Simulation summary

A Si atom (bonded to 4 Si at 2.35 to 2.44 Å; 1.4 Å from the defect's centre; 0.8 Å into the Si from the interface) at an O vacancy (charge 0; 0.2 Å into the amorphous SiO2 from the interface) in a stack of SiO₂/Si(110) interface was studied in PBEsol ΔSCF on HSE06 geometries (remark: atoms' shifts narrowly missed their lab check; one small model of the interface; the frozen core made Si's shifts 12% too large in test molecules), where its core-level Si 2p binding-energy shift (relative to the mean line inside the Si without the defect) equals 0.07 eV, its initial-state part of the Si 2p shift (relative to the mean line inside the Si without the defect) equals -0.03 eV and its final-state (screening) part of the Si 2p shift (relative to the mean line inside the Si without the defect) equals 0.10 eV.